Calculated properties

Task: estimate the r2SCAN ΔSCF on r2SCAN+rVV10 geometries result for a surface Rh atom (bonded to 9 Rh, and to C of the adsorbate; 0.1 Å above the adsorbate-free surface's top heavy atom; one of 3 alike) beside reacted Co(CO)3(NO) (split into C2CoNO3 (on Rh) and CO (on Rh)) on pristine rhodium (111) substrate (at a coverage of 1.01/nm²) (remark: its lab check passed, but had no case like this; other products may be lower).
Answer: Rh 3d5/2 core-electron binding energy (CEBE) from E_F on a scale anchored to one measured line 306.91 eV, ΔBE(Rh 3d5/2) vs. the substrate peak -0.31 eV, initial-state Rh 3d5/2 chemical shift referenced to the substrate signal -0.44 eV and screening component of the substrate-referenced rhodium 3d5/2 binding-energy shift 0.13 eV